First-principles data

Al4CoMn3 (#123), (104) facet, terminated by Al4CoMn3 over Al4CoMn3
functional: r²SCAN
moment within spheres of topmost atoms (Mn): 3.68 μB
moment within spheres of topmost atoms (Co): 1.04 μB

wurtzite AlN (P63mc), S on N's site next to Zn on Al's site
functional: PBE0
binding energy (positive if they attract) (S_N(+1) + Zn_Al(0) → S_N–Zn_Al(+1)): 0.45 eV
binding energy (positive if they attract) (S_N(+1) + Zn_Al(-1) → S_N–Zn_Al(0)): 1.02 eV